Computed values

Crystal, Space group, Case, Method, Result
RhRu₂, "Cmcm, orthorhombic", -, DFT-r2SCAN, longest Rh bond length in the first coordination shell 2.735 Å
RhCu3, Cmmm, -, DFT-PBEsol, longest Rh bond length in the first coordination shell 2.604 Å
Co₂Rh, "C2/m, monoclinic", "ε_[010] = -1%, uniaxial", DFT-PBEsol, longest Rh bond length in the first coordination shell 2.626 Å; mean transverse normal strain 0.295 %